Calculated properties

Formula & Method & Result \\
\hline
C hop NH (O site) → Si⁴⁺ → O at SiO$_{2}$/Si(110) (model A, around site 17, Si-O-Si = 135° and 117°, ε = -3.5%) & r2SCAN (VASP, relaxed, arrangements: 3, force limit: 0.015) & ΔE$_{f}$ referenced to the same atom in the Si crystal 3.27 eV \\
Si hopping along Si⁰-Si²⁺-O at a Si(111)/SiO2 interface, model A (entry 28: Si-Si 2.46 Å, Si-O-Si 136°) at -2.0% strain & HSE06 (CP2K, on a learned potential's structure) & ΔE$_{f}$ referenced to the same atom in the Si crystal 2.60 eV \\
O–Si(IV)–O jump of ytterbium around site 110 (∠Si–O–Si = 150° and 144°) in model A of amorphous SiO$_{2}$ strained by +2.0% & PET-MAD (a learned potential) & ΔE$_{f}$ referenced to the same atom in the Si crystal -4.45 eV \\
arsenic jump along the Si⁰-Si²⁺-O linkage with its Si²⁺ replaced by Sn in model A of the Si(001)-SiO$_{2}$ interface (entry 32, Si-Si = 2.36 Å, Si-O-Si = 142°) & HSE06 (CP2K, on relaxed structures, mesh: 1, relaxer: hse06) & ΔE$_{f}$ referenced to the same atom in the Si crystal 0.23 eV \\
C hopping along O-Si⁴⁺-O at a Si(001)/SiO2 interface, model A (around 30: Si-O-Si 161° and 154°) at +4.0% strain & r2SCAN (CP2K, relaxed, mesh: 1) & ΔE$_{f}$ referenced to the same atom in the Si crystal 3.80 eV \\
Ge moving along the O-Si⁴⁺-O linkage at the boundary of SiO$_{2}$ with (110)-oriented silicon (structure D, around site 12, 128° and 127° Si-O-Si bridges) & HSE06 (VASP, on relaxed structures, arrangements: 3) & ΔE$_{f}$ referenced to the same atom in the Si crystal 3.88 eV \\
Al hopping along Si⁰-Si²⁺-O at a Si(001)/SiO2 interface, model B (entry 34: Si-Si 2.34 Å, Si-O-Si 145°) & HSE06 (VASP, on relaxed structures, arrangements: 3) & ΔE$_{f}$ referenced to the same atom in the Si crystal 2.04 eV \\
Br diffusion along the Si³⁺-Si³⁺-O path in amorphous SiO$_{2}$ containing an oxygen vacancy (entry 3, Si-Si distance 2.32 Å, Si-O-Si angle 119°) & HSE06 & ΔE$_{f}$ referenced to the same atom in the Si crystal -1.95 eV \\
Sb jump along Si(0)-Si(2+)-O in model B of the SiO$_{2}$/Si(001) interface (entry 30, with Si-Si distance 2.37 Å and Si-O-Si angle 143°) & HSE06 (CP2K, on relaxed structures) & ΔE$_{f}$ referenced to the same atom in the Si crystal 2.38 eV \\
Pt hopping along Si³⁺-O-Si³⁺ at a Si(110)/SiO2 interface, model B (across 28: Si-O-Si 139°) at +2.0% strain & HSE06 & ΔE$_{f}$ referenced to the same atom in the Si crystal 2.62 eV \\
selenium diffusion via Si⁰–Si²⁺–Ge, with Ge on the O site, in SiO$_{2}$/Si(001) interface model B (entry 45: d(Si–Si) = 2.33 Å, ∠Si–O–Si = 149°) at strain ε = +1.0% & r2SCAN (VASP, on a learned potential's structure, mesh: 2, spin orbit: False) & ΔE$_{f}$ referenced to the same atom in the Si crystal -1.34 eV \\
P migration along the Si²⁺–O–Si³⁺ bridge at the Si(001)/SiO$_{2}$ interface (model B, across site 24, Si–O–Si bond angle 152°) & HSE06 & ΔE$_{f}$ referenced to the same atom in the Si crystal 3.09 eV; ΔE of the hop 0.120 eV; migration energy barrier 0.81 eV \\
elementary hydrogen diffusion step via As–Si⁴⁺–CH$_{2}$ around site 31 of the amorphous SiO$_{2}$ network (model E, substitutional As and CH$_{2}$ at O positions, 120° and 120° Si–O–Si angles) & r2SCAN (VASP, relaxed, arrangements: 3, force limit: 0.015) & ΔE$_{f}$ referenced to the same atom in the Si crystal -2.40 eV \\
O hopping along Si²⁺-O-Si⁴⁺ at a Si(111)/SiO2 interface, model E (across 10: Si-O-Si 126°) & HSE06 & ΔE$_{f}$ referenced to the same atom in the Si crystal 4.20 eV \\
Ge hopping along Si²⁺-O-C(for Si⁴⁺) at a Si(110)/SiO2 interface, model D (across 18: Si-O-Si 140°) & HSE06 & ΔE$_{f}$ referenced to the same atom in the Si crystal 3.15 eV \\
F diffusion along the Si⁰–Si³⁺–O pathway at a thick Si(001)/SiO$_{2}$ interface (model H, entry 22, Si–Si distance 2.42 Å, Si–O–Si angle 142°) & HSE06 (CP2K, on relaxed structures, arrangements: 3, mesh: 1) & ΔE$_{f}$ referenced to the same atom in the Si crystal -1.92 eV \\
sulfur diffusing across site 12 along the 136° Si³⁺-O-Si⁴⁺ bridge at the SiO$_{2}$/Si(110) interface (model C) strained by -0.1% & HSE06 & ΔE$_{f}$ referenced to the same atom in the Si crystal 2.90 eV; ΔE of the hop -0.100 eV; migration energy barrier 0.87 eV \\
As migration along Si³⁺–O–Si⁴⁺ in a-SiO$_{2}$ with an O vacancy under -0.1% strain (across bridge 1, Si–O–Si angle 115°) & HSE06 (VASP, on relaxed structures, hybrid on mesh: True) & ΔE$_{f}$ referenced to the same atom in the Si crystal 2.49 eV \\
Si hopping along Si²⁺-O-C(for Si³⁺) at a Si(110)/SiO2 interface, model D (across 12: Si-O-Si 134°) & HSE06 (VASP, on a learned potential's structure, mesh: 2) & ΔE$_{f}$ referenced to the same atom in the Si crystal 2.52 eV \\
B hopping along Si⁰-Si²⁺-O at a Si(001)/SiO2 interface, model B (entry 34: Si-Si 2.34 Å, Si-O-Si 145°) & HSE06 (VASP, on a learned potential's structure, mesh: 2) & ΔE$_{f}$ referenced to the same atom in the Si crystal 1.57 eV \\
O-Al-O migration pathway of K in non-crystalline SiO$_{2}$ with Al in place of Si⁴⁺ (structural model A, 137° and 138° Si-O-Si angles around site 79) & HSE06 (VASP, on relaxed structures) & ΔE$_{f}$ referenced to the same atom in the Si crystal -11.23 eV \\
As hopping along Si³⁺-O-Ge(for Si³⁺) at a Si(001)/SiO2 interface, model B (across 6: Si-O-Si 137°) & r2SCAN (VASP, on a learned potential's structure, mesh: 2) & ΔE$_{f}$ referenced to the same atom in the Si crystal 4.23 eV \\
Ga atom diffusing along Si⁰–Si²⁺–O at the interface of SiO$_{2}$ with (001)-oriented Si (model A, entry no. 30, Si–Si length 2.39 Å, Si–O–Si angle 141°) & HSE06 & ΔE$_{f}$ referenced to the same atom in the Si crystal 2.83 eV; ΔE of the hop -0.940 eV; migration energy barrier 0.47 eV \\
Si(110)/SiO$_{2}$ interface model G with one P atom hopping along Si(3+)-NH-Si(3+) (NH replacing O, across #4, 125° Si-O-Si angle) & r2SCAN (VASP, relaxed, cutoff ev: 600, force limit: 0.02, mesh: 3) & ΔE$_{f}$ referenced to the same atom in the Si crystal 4.51 eV \\